First-principles data

HfPt3Se8 (No. 12), ultrathin sheet, N = 2 layers by HSE06+D3 -> theoretical electronic band gap 1.12 eV
PtZn7 (Fm-3m) by HSE12 -> density of electronic states g(E) within roughly 0.4 eV on either side of the Fermi level 0.184 states/eV per atom
Hf5In2 (No. 2), Pb replacing In (PbIn), 1/8 substitution by r²SCAN -> ΔE_sub 0.36 eV
Y2Mo2Ge2C, (100) thin film, about 9 Å thick, orientation given in the ordered crystal's axes, with chromium in place of the outermost molybdenum by DFT-LDA -> density of electronic states g(E) within roughly 0.2 eV on either side of the Fermi level 0.698 states/eV per atom, spin polarization near E_F 15.70 %, maximum atom-resolved spin moment 2.492 μB
YPt2Cu (No. 139) by GGA-PBEsol -> volume per atom 16.5 Å³ per atom
Cu2Ru3O8 (100) (No. 12), 9.4 Å thick film by DFT-LDA -> net magnetic moment μ 0.08 μ_B/atom
Na3Ba3AsSb2, (10-10) thin film, about 7 Å thick, orientation given in the ordered crystal's axes, with strontium in place of the outermost barium by GGA-PBEsol -> conduction band minimum below the vacuum level 3.12 eV
VHfTaO6 (100) (No. 102), 7.1 Å thick film by HSE -> conduction band minimum below the vacuum level 4.10 eV
Heusler TiPd2Sn (Fm-3m), (110) surface, 4.5 Å film by TM (remark: doubtful: it includes the strain energy of another functional's geometry) -> surface energy γ 1.63 J m-2
La2Pd3ZnSn4 (No. 21), Al replacing Sn (AlSn) (site 1 of 3), 1/12 substitution by HSE -> ΔE_sub -0.36 eV
Ti7Nb3Ga3Sb3 (No. 189) by GGA-PBEsol (remark: doubtful: the average over energy may be far from the value at the Fermi level itself, and can even change the other way) -> density of electronic states g(E) within roughly 0.4 eV on either side of the Fermi level 0.853 states/eV per atom
Li2MgCoN2 (No. 160) by r²SCAN (remark: not the ground state) -> volume per atom 9.7 Å³ per atom
LaBSiO5 (No. 144), neutral He interstitial (He_i), periodic cell with 24 atoms by DD-RSH-CAM (remark: doubtful: the cells may differ in a second way, such as a distortion that only some of them made, so their differences needn't come from the stated change) -> theoretical largest energy gap near the Fermi level 9.540 eV, theoretical energy gap between occupied and unoccupied states 9.540 eV
U2BiN2 (101) (No. 139), 11.0 Å thick film by GGA-PBEsol -> surface energy γ 1.41 J m-2
NbPtPd4 (No. 65) by r²SCAN-L (remark: doubtful: it includes the strain energy of another functional's geometry) -> formation energy -0.37 eV per atom
LiSnS2 (10-10) (No. 166), 4.3 Å thick film by WC (remark: doubtful: a label or description may not fit the structure that was computed) -> valence band maximum below the vacuum level 5.40 eV